DFT results

According to optB86b-vdW on r2SCAN geometries, beryllium diffusing by the vacancy mechanism in gold (Au) (Fm-3m) (on Au's site, paired with a vacancy of Au) (remark: not checked against measurements) has a barrier to long-range 3D migration of 0.12 eV, an E_saddle,max (solute hops) − E_min (solute–vacancy pair) of 0.12 eV and a solute–vacancy binding energy (positive = attractive) of 0.10 eV.

At the rev-vdW-DF2 level, the band of the bend of OH bonded to Si (mixed with the Si-O stretch of OH bonded to Si; the higher in wavenumber of 2 such; one mode per cell) at the reacting site before the step O-SiH2I* + H2O → O-SiH2(OH)* + HI (earlier: SiH2I2 binds at O-H and loses I as HI) on SiO2(101) (α-cristobalite, 4.9 single silanols/nm²) (1.6 nm² cell) (remark: such values missed their lab check in r2SCAN+rVV10) shows a harmonic wavenumber of 884 cm⁻¹.